Calculated properties

Formula; Symmetry; Case; Theory; ε(−/+) − Ev [eV]; Ec − ε(−/+) [eV]
Bi2Ti2O7 (bismuth pyrotitanate); C2/m; tin incorporated on the bismuth sublattice; HSE06; 2.57; 1.29